Simulation summary

r2SCAN+rVV10 with HSE06 band edges gives F on the Se site in alpha-GeSe an E_ZPL (hole capture, initial charge 0) of 1.01 eV, a Franck–Condon relaxation energy on hole trapping by the 0 charge state of 0.72 eV, a mean phonon energy ħω for hole capture at q = 0 of 10 meV, a lower-bound estimate of the Huang–Rhys parameter S for hole trapping in charge state 0 of 70.9 and a classical NMP hole-capture barrier (initial charge state 0) of 0.03 eV.

r2SCAN with HSE06 band edges gives Ti on the Nb site in Ca2 La1 Nb1 O6 [R3] a 0–0 transition energy for electron capture starting from charge state 0 of 3.98 eV, an E_rel (e⁻ capture at q = 0) of 1.25 eV, an average phonon energy ⟨ħω⟩ for electron trapping at a defect of charge 0 of 60 meV, a lower bound to the Huang-Rhys S factor for electron capture at a centre in charge state 0 of 20.9, a classical NMP barrier (e⁻ capture, initial charge state 0) of 1.49 eV and an Eem (radiative e⁻ capture, initial charge 0) of 2.73 eV.

r2SCAN with HSE06 band edges gives the F self-interstitial in F10 K1 Y3 [Fm-3m] a 0–0 transition energy for electron capture starting from charge state 0 of 7.43 eV, an E_rel (e⁻ capture at q = 0) of 2.17 eV, an average phonon energy ⟨ħω⟩ for electron trapping at a defect of charge 0 of 42 meV, a lower bound to the Huang-Rhys S factor for electron capture at a centre in charge state 0 of 52.3, a classical NMP barrier (e⁻ capture, initial charge state 0) of 3.18 eV and an Eem (radiative e⁻ capture, initial charge 0) of 5.26 eV.

DD-RSH-CAM predicts that Ca on the In site in Ga1 In1 O4 Zn1 [R3m] (remark: further charges may be stable) has a 0–0 transition energy for electron capture starting from charge state 0 of 2.87 eV, an E_rel (e⁻ capture at q = 0) of 1.32 eV, an average phonon energy ⟨ħω⟩ for electron trapping at a defect of charge 0 of 44 meV, a lower bound to the Huang-Rhys S factor for electron capture at a centre in charge state 0 of 30.0, a classical NMP barrier (e⁻ capture, initial charge state 0) of 0.46 eV and an Eem (radiative e⁻ capture, initial charge 0) of 1.55 eV.

r2SCAN with HSE06 band edges predicts that the F vacancy in Al1 B1 Ba1 F2 O3 [P-62c] (remark: further charges may be stable) has an E_ZPL (hole capture, initial charge 0) of 6.05 eV, a Franck–Condon relaxation energy on hole trapping by the 0 charge state of 1.89 eV, a mean phonon energy ħω for hole capture at q = 0 of 61 meV, a lower-bound estimate of the Huang–Rhys parameter S for hole trapping in charge state 0 of 30.9, a classical NMP hole-capture barrier (initial charge state 0) of 2.29 eV and a luminescence peak if a centre of charge 0 captures a hole radiatively of 4.16 eV.

r2SCAN with HSE06 band edges gives the Ga vacancy in Ga1 In1 O6 Zn3 [R3m] a 0–0 transition energy for electron capture starting from charge state -2 of 1.07 eV, an E_rel (e⁻ capture at q = -2) of 0.89 eV, an average phonon energy ⟨ħω⟩ for electron trapping at a defect of charge -2 of 44 meV, a lower bound to the Huang-Rhys S factor for electron capture at a centre in charge state -2 of 20.2 and a classical NMP barrier (e⁻ capture, initial charge state -2) of 0.01 eV.

r2SCAN with HSE06 band edges gives an Y-on-Hf antisite in Hf3 O12 Y4 [P-1] (site 2i at 0.11 0.14 0.91) a 0–0 transition energy for electron capture starting from charge state 0 of 4.98 eV, an E_rel (e⁻ capture at q = 0) of 1.39 eV, an average phonon energy ⟨ħω⟩ for electron trapping at a defect of charge 0 of 56 meV, a lower bound to the Huang-Rhys S factor for electron capture at a centre in charge state 0 of 24.6, a classical NMP barrier (e⁻ capture, initial charge state 0) of 2.33 eV and an Eem (radiative e⁻ capture, initial charge 0) of 3.59 eV.

r2SCAN with HSE06 band edges gives the O self-interstitial in ordered Mg0.8Zn0.2O [C2/m] (remark: further charges may be stable) an E_ZPL (hole capture, initial charge -2) of 4.18 eV, a Franck–Condon relaxation energy on hole trapping by the -2 charge state of 1.84 eV, a mean phonon energy ħω for hole capture at q = -2 of 54 meV, a lower-bound estimate of the Huang–Rhys parameter S for hole trapping in charge state -2 of 34.4, a classical NMP hole-capture barrier (initial charge state -2) of 0.75 eV and a luminescence peak if a centre of charge -2 captures a hole radiatively of 2.34 eV.

r2SCAN+rVV10 with HSE06 band edges predicts that Al on W's site in 2H-WSe2 [P63/mmc] (remark: further charges may be stable) has a 0–0 transition energy for electron capture starting from charge state 0 of 0.96 eV, an E_rel (e⁻ capture at q = 0) of 0.07 eV, an Eem (radiative e⁻ capture, initial charge 0) of 0.89 eV and an emission linewidth at room temperature for electron capture by the 0 charge state of 0.14 eV.

r2SCAN with HSE06 band edges predicts that N on the O site in O2 Rb1 Tm1 [R-3m] has a 0–0 transition energy for electron capture starting from charge state 0 of 2.69 eV, an E_rel (e⁻ capture at q = 0) of 0.94 eV, an average phonon energy ⟨ħω⟩ for electron trapping at a defect of charge 0 of 42 meV, a lower bound to the Huang-Rhys S factor for electron capture at a centre in charge state 0 of 22.2, a classical NMP barrier (e⁻ capture, initial charge state 0) of 0.82 eV and an Eem (radiative e⁻ capture, initial charge 0) of 1.75 eV.

r2SCAN+rVV10 with HSE06 band edges gives Sr on the Ag site in Ag1 As3 Rb2 Se6 [P2_1/c] (remark: further charges may be stable) an E_ZPL (hole capture, initial charge -1) of 1.32 eV, a Franck–Condon relaxation energy on hole trapping by the -1 charge state of 0.67 eV, a mean phonon energy ħω for hole capture at q = -1 of 9 meV, a lower-bound estimate of the Huang–Rhys parameter S for hole trapping in charge state -1 of 74.1, a classical NMP hole-capture barrier (initial charge state -1) of 0.16 eV and a luminescence peak if a centre of charge -1 captures a hole radiatively of 0.65 eV.

r2SCAN+rVV10 with HSE06 band edges gives F on the Se site in Se5 Te1 [C2] (site 4c at 0.11 0.62 0.82) an E_ZPL (hole capture, initial charge -1) of 0.80 eV, a Franck–Condon relaxation energy on hole trapping by the -1 charge state of 0.25 eV, a mean phonon energy ħω for hole capture at q = -1 of 14 meV, a lower-bound estimate of the Huang–Rhys parameter S for hole trapping in charge state -1 of 18.1, a classical NMP hole-capture barrier (initial charge state -1) of 0.31 eV and a luminescence peak if a centre of charge -1 captures a hole radiatively of 0.55 eV.